DFT results

compound; symmetry; case; functional; volume [Å³ per atom]
tetragonal CoNb2Ti3; No. 123; -; MACE-MPA-0 (machine-learned potential); 16
orthorhombic ZnCo2ZrHf; No. 44; uniaxial strain ∥ [010]: +0.75%; OFR2; 15
rhombohedral Ga2InB2N5; No. 160; P = 1.5 GPa; GGA-PBEsol; 10
trigonal Ni2LaAs2; No. 164; -; r2SCAN+SOC; 19
tetragonal GaAgCuBO4; No. 82; -; GGA-PBEsol; 10
trigonal Sn3Ge2Si; No. 156; -; GGA-PBEsol; 28
rhombohedral ZnIr3Y2; No. 166; -; N12; 17
tetragonal Zn2SrMgO4; No. 121; -; r²SCAN; 13
rhombohedral Zr5SiN8; No. 166; -; GGA-PBEsol; 13
GaIn3As2PSb; Pm; -; DFT-LDA; 27
tetragonal Pd2Ta3; No. 139; -1% isotropic strain within the (001) plane; r²SCAN; 17
orthorhombic SnHgCu2S2Se2; No. 42; -; HSE; 23